Calculated properties

Bi4ScSi (space group C2/m, no. 12), NSP calculation / r2SCAN+rVV10 / density: 8.55 g/cm³ / cohesive energy: 3.40 eV/atom / states at Fermi level: 0.391 per eV per atom
Ba2Nb2O5 (space group Cmmm, no. 65) / r²SCAN / density: 6.50 g/cm³ / energy above competing phases: 117 meV/atom / cohesive energy: 6.25 eV/atom / states at Fermi level: 0.26 per eV per atom
AgTa2Te6Y (space group P-1, no. 2) / r2SCAN+rVV10 / density: 7.77 g/cm³ / energy above competing phases: 50 meV/atom / cohesive energy: 4.56 eV/atom / states at Fermi level: 0.40 per eV per atom
Mg4(CN2)N2 (space group Pnma) / r²SCAN / density: 2.74 g/cm³ / energy above competing phases: 77 meV/atom / cohesive energy: 4.51 eV/atom
CrY (space group Pbcm, no. 57) / r²SCAN / density: 4.96 g/cm³ / energy above competing phases: 65 meV/atom / cohesive energy: 3.74 eV/atom / states at Fermi level: 0.58 per eV per atom
O6Rh3Sc (space group R-3, no. 148) / r²SCAN / density: 6.88 g/cm³ / energy above competing phases: 45 meV/atom / cohesive energy: 5.33 eV/atom
FeHfNS2 (space group P-1, no. 2) / r2SCAN+rVV10 / density: 6.60 g/cm³ / energy above competing phases: 79 meV/atom / cohesive energy: 5.74 eV/atom
SnO (space group P21/c) / r2SCAN+U+rVV10 / density: 5.86 g/cm³; vs measured: SnO (tP4, P4/nmm): density 6.45 g/cm³
IrO5Ru (space group P21/c, no. 14) / r2SCAN+U+rVV10 / density: 8.42 g/cm³ / energy above competing phases: 81 meV/atom / states at Fermi level: 0.25 per eV per atom
In2O6RuSr (space group P-3m1, no. 164) / r²SCAN / density: 7.05 g/cm³ / energy above competing phases: 243 meV/atom / cohesive energy: 4.70 eV/atom
Co3NbP2 (space group Pmn21, no. 31) / r2SCAN+rVV10 / density: 7.88 g/cm³ / energy above competing phases: 27 meV/atom / cohesive energy: 5.48 eV/atom / states at Fermi level: 0.30 per eV per atom
ZnGeO2 (space group Pca21) / r²SCAN / density: 4.80 g/cm³ / energy above competing phases: 84 meV/atom / cohesive energy: 4.21 eV/atom
GaHf2O4 (space group Imm2, no. 44) / r²SCAN / density: 9.61 g/cm³ / energy above competing phases: 89 meV/atom / cohesive energy: 7.02 eV/atom / states at Fermi level: 0.05 per eV per atom
LaO14Sb3V2 (space group R-3m, no. 166), NSP calculation / r2SCAN+U / density: 5.28 g/cm³
arsenopyrite-type AsFeTe / r²SCAN / density: 7.98 g/cm³ / energy above competing phases: -4 meV/atom / cohesive energy: 3.38 eV/atom; vs measured: density 7.98 g/cm³ (arsenopyrite type, 298 K, X-ray density)
N4TiZr2 (space group Fd-3m, no. 227) / r²SCAN / density: 5.32 g/cm³ / cohesive energy: 6.66 eV/atom
CMn3Ta3 (space group Fd-3m, no. 227) / PBEsol / density: 13.30 g/cm³ / energy above competing phases: 17 meV/atom / states at Fermi level: 0.75 per eV per atom
La2Te5V (space group Pbam, no. 55) / r2SCAN+rVV10 / density: 6.72 g/cm³ / energy above competing phases: 85 meV/atom / cohesive energy: 4.54 eV/atom / states at Fermi level: 0.29 per eV per atom
Ca2S4Zr (space group Cmmm, no. 65) / r2SCAN+rVV10 / density: 2.88 g/cm³ / energy above competing phases: 9 meV/atom / cohesive energy: 5.43 eV/atom
Cu3Ge4MgO12 (space group Pmma, no. 51) / r2SCAN+U / density: 4.86 g/cm³ / energy above competing phases: 37 meV/atom
HfO6Pd2 (space group Pnnm, no. 58) / r²SCAN / density: 8.04 g/cm³ / energy above competing phases: 52 meV/atom / cohesive energy: 5.03 eV/atom
Mg2O4Ta (space group Imm2, no. 44) / r²SCAN / density: 6.17 g/cm³ / energy above competing phases: 84 meV/atom / cohesive energy: 6.16 eV/atom
Cu2NbO3 (space group Pca21) / r²SCAN / density: 6.39 g/cm³ / energy above competing phases: 36 meV/atom / cohesive energy: 5.57 eV/atom / states at Fermi level: 0.15 per eV per atom
Ge2Sc5 (space group R-3m, no. 166) / r²SCAN / density: 4.23 g/cm³ / energy above competing phases: 187 meV/atom / cohesive energy: 4.50 eV/atom / states at Fermi level: 0.67 per eV per atom